Simulation summary

DLPNO-CCSD(T)/CBS//B3LYP-D4 plus ωB97M-V/SMD solvation with no outer waters run on the aqueous equilibrium [MoO4]²⁻ + C2H6O2 ⇌ [MoO3(C2H4O2)]²⁻ + H2O, ligand, in any protonation state: ethylene glycol (remark: not checked against measurements, and ωB97M-V/SMD's mean absolute error on binding constants is 8.1 log units) finished: common logarithm of the reaction equilibrium constant at 25 °C = -5.5
LC-ωPBE-D3(BJ)/SMD//B3LYP-D4 with no outer waters run on the aqueous equilibrium [GeF5(OH)]²⁻ + HF ⇌ [GeF6]²⁻ + H2O (remark: not checked against measurements, and ωB97M-V/SMD's mean absolute error on binding constants is 8.1 log units) finished: common logarithm of the reaction equilibrium constant at 25 °C = 8.6
PBE0-D3(BJ)/SMD//B3LYP-D4 with 12 explicit outer waters run on [WO₂(OH)₂(H₂O)₂](aq) + C₂H₄O₂(aq) = [WO₂(C₂H₄O₂)(OH)₂(H₂O)](aq) + H₂O, ligand, in any protonation state: acetate (remark: not checked against measurements, and ωB97M-V/SMD's mean absolute error on binding constants is 1.8 log units) finished: common logarithm of the reaction equilibrium constant at 25 °C = -0.2
r²SCAN-D4/SMD//B3LYP-D4 with no outer waters run on formation of [VO(C₆H₅O₂)(OH)(H₂O)₂]⁺ from [VO₂(H₂O)₄]⁺ and C₆H₆O₂ in water with loss of 2 H₂O, ligand, in any protonation state: catecholate (remark: not checked against measurements, and ωB97M-V/SMD's mean absolute error on binding constants is 8.1 log units) finished: common logarithm of the reaction equilibrium constant at 25 °C = 3.9
ωB97M-V/SMD//B3LYP-D4 with 12 explicit outer waters plus a DLPNO-CCSD(T) correction found without them run on ligand exchange between [Ge(OH)₅]⁻ and H₄SiO₄ yielding [Ge(H₃SiO₄)(OH)₄]⁻ and H₂O in aqueous solution, ligand, in any protonation state: silicate (remark: not checked against measurements, and ωB97M-V/SMD's mean absolute error on binding constants is 1.8 log units) finished: common logarithm of the reaction equilibrium constant at 25 °C = 1.5
PBE0-D3(BJ)/SMD//B3LYP-D4 with 12 explicit outer waters run on complexation of aqueous Hf(C₂H₅NO₂)(OH)₄(H₂O) by C₂H₅NO₂ to form Hf(C₂H₄NO₂)₂(OH)₂(H₂O) plus 2 H₂O, ligand, in any protonation state: glycinate (remark: not checked against measurements, and ωB97M-V/SMD's mean absolute error on binding constants is 1.8 log units) finished: common logarithm of the reaction equilibrium constant at 25 °C = 3.4
ωB97M-V/C-PCM//B3LYP-D4 with no outer waters run on ligand exchange between [WO₃(OH)]⁻ and C₆H₈O₇ yielding [WO₂(C₆H₆O₇)(OH)]⁻ and H₂O in aqueous solution, ligand, in any protonation state: citrate (remark: not checked against measurements, and ωB97M-V/SMD's mean absolute error on binding constants is 8.1 log units) finished: common logarithm of the reaction equilibrium constant at 25 °C = 11.5
PBE0-D3(BJ)/SMD//B3LYP-D4 with no outer waters run on [ReO₂F₂(OH)(H₂O)](aq) + HF(aq) = [ReO₂F₃(H₂O)](aq) + H₂O (remark: not checked against measurements, and ωB97M-V/SMD's mean absolute error on binding constants is 8.1 log units) finished: common logarithm of the reaction equilibrium constant at 25 °C = 0.0
ωB97M-V/SMD//B3LYP-D4 with 12 explicit outer waters run on the aqueous equilibrium [WO2(H3SiO4)(OH)(H2O)2] + H4SiO4 ⇌ [WO2(H3SiO4)2(H2O)2] + H2O, ligand, in any protonation state: silicate (remark: not checked against measurements, and ωB97M-V/SMD's mean absolute error on binding constants is 1.8 log units) finished: common logarithm of the reaction equilibrium constant at 25 °C = 0.9, ΔrG° at 25 °C = -4.9 kJ/mol
ωB97M-V/C-PCM//B3LYP-D4 with no outer waters run on [Sn(HO₂)(OH)₅]2- + H₂O₂ = [Sn(HO₂)₂(OH)₄]2- + H₂O (aqueous), ligand, in any protonation state: peroxide (remark: not checked against measurements, and ωB97M-V/SMD's mean absolute error on binding constants is 8.1 log units) finished: common logarithm of the reaction equilibrium constant at 25 °C = 3.0
PBE0-D3(BJ)/SMD//B3LYP-D4 with no outer waters run on [Ru(OH)₄(H₂O)₂](aq) + H₂O₂(aq) = [Ru(HO₂)(OH)₃(H₂O)₂](aq) + H₂O, ligand, in any protonation state: peroxide (remark: not checked against measurements, and ωB97M-V/SMD's mean absolute error on binding constants is 8.1 log units) finished: common logarithm of the reaction equilibrium constant at 25 °C = 5.0
ωB97M-V/SMD//B3LYP-D4 with 12 explicit outer waters plus a DLPNO-CCSD(T) correction found without them run on aqueous equilibrium [MoO3(OH)]⁻ + C6H6O2 ⇌ [MoO2(C6H4O2)(OH)(H2O)]⁻, ligand, in any protonation state: catecholate (remark: not checked against measurements, and ωB97M-V/SMD's mean absolute error on binding constants is 1.8 log units) finished: common logarithm of the reaction equilibrium constant at 25 °C = 0.9
ωB97M-V/C-PCM//B3LYP-D4 with no outer waters and a literature proton hydration energy run on the aqueous equilibrium [Sb(OH)6]⁻ + Cl⁻ + H⁺ ⇌ [SbCl(OH)5]⁻ + H2O (remark: not checked against measurements, and ωB97M-V/SMD's mean absolute error on binding constants is 8.1 log units) finished: common logarithm of the reaction equilibrium constant at 25 °C = 4.5
ωB97M-V/SMD//B3LYP-D4 with no outer waters and a literature proton hydration energy run on Cl⁻ substitution at [PtCl₃(OH)₃]²⁻ in water (consuming H⁺ and giving [PtCl₄(OH)₂]²⁻ + H₂O) (remark: not checked against measurements, and ωB97M-V/SMD's mean absolute error on binding constants is 8.1 log units) finished: common logarithm of the reaction equilibrium constant at 25 °C = 12.4, ΔrG° at 25 °C = -70.5 kJ/mol
DLPNO-CCSD(T)/CBS//B3LYP-D4 plus ωB97M-V/SMD solvation with no outer waters run on the aqueous equilibrium [MoO2(OH)2(H2O)] + C2H6O2 ⇌ [MoO2(C2H5O2)(OH)(H2O)] + H2O, ligand, in any protonation state: ethylene glycol (remark: not checked against measurements, and ωB97M-V/SMD's mean absolute error on binding constants is 8.1 log units) finished: common logarithm of the reaction equilibrium constant at 25 °C = 3.0
ωB97M-V/SMD//B3LYP-D4 with 12 explicit outer waters run on [NbOF₃(H₂O)₂](aq) + HF(aq) = [NbF₄(OH)(H₂O)](aq) + H₂O (remark: not checked against measurements, and ωB97M-V/SMD's mean absolute error on binding constants is 1.8 log units; a species often fell apart among outer waters) finished: common logarithm of the reaction equilibrium constant at 25 °C = -0.6, ΔrG° at 25 °C = 3.2 kJ/mol